## Ga2 In2 S1 Se3, 2D sheet, both in-plane lattice constants changed by +0.75%
PBEsol results
remark: doubtful
ionization potential: 5.94 eV

## lanthanum iron aluminum oxide (La2FeAlO6) in R-3, rhombohedral, (0001)-plane biaxial strain: +3%
PBEsol results
remark: doubtful
max. atomic spin moment ms: 0.893 Bohr magnetons
energy relative to the unstrained structure: 20.65 meV per atom

## lithium tantalum osmium sulfide (Li2TaOsS6) in R3, rhombohedral
MACE-MPA-0 (machine-learned potential) results
GH: 16.37 GPa
modulus of elasticity (Hill average): 44.36 GPa
elastic stiffness coefficient c11: 81.52 GPa
elastic stiffness coefficient c12: 32.90 GPa
elastic stiffness coefficient c13: 37.23 GPa
elastic stiffness coefficient c33: 81.50 GPa

## Ba3Ti2ZrO9 in Cmmm, -2.4% biaxial strain in the (001) plane, other dimensions held
revTPSS results
electron band mass: 0.60 m_e

## Al1 B4 In1 Sb6 in Cm, monoclinic
PET-OMAD-S (machine-learned potential) results
atomic volume: 21.9 Å³/atom

## iron nickel boride (FeNiB2) in P2_1/c, monoclinic
PBE results
computed E_gap: 0.00 eV

## intermetallic AlInMnNi in P4/mmm, tetragonal, (001)-plane biaxial strain: +3%
WC results
electronic density of states near the Fermi level (within about 0.2 eV): 0.581 states/eV per atom
spin polarization around the Fermi energy: -3.64 %
max. atomic spin moment ms: 2.927 Bohr magnetons

## nickel germanide (Ni5Ge3) in C2/c, monoclinic, pressure: 5 GPa
PET-OMAD-S (machine-learned potential) results
atomic volume: 11.6 Å³/atom

## Sb2 Sn1 Te4, 2D sheet, uniaxially strained in-plane by +6%, normal to a shortest lattice vector, remaining dimensions unchanged
PBE0@PBE results
computed direct band gap: 1.270 eV

## Br1 Cl1 K2 in P4/mmm, tetragonal, keeping the Tl2ClBr lattice
MACE-MPA-0 (machine-learned potential) results
incompressibility: 12 GPa

## strontium hafnium titanium oxide (Sr3HfTi2O9) in P4/mmm, tetragonal
revTPSS results
remark: doubtful: it includes the strain energy of another functional's geometry
ΔEf: -3.24 eV per atom

## rhombohedral BaTiO3 in R3m
PW91 results
ΔEf: -3.31 eV per atom
expt.: BaTiO3 (P4mm): formation enthalpy = -1659.8 kJ/mol (298 K)